First-principles data

Ba2MoO3F4 (space group Cc, No. 9) / r²SCAN / bulk modulus: 64 GPa
Sc3Hf9AsTe23 (space group P31m, No. 157) / r²SCAN / bulk modulus: 24 GPa